Simulation summary

Au8In3Sn (space group R3m) / r2SCAN+SOC / volume 20.5 Å³ per atom
CdPb3Te4 (space group Amm2) / r2SCAN+rVV10 / electron effective mass 0.35 electron masses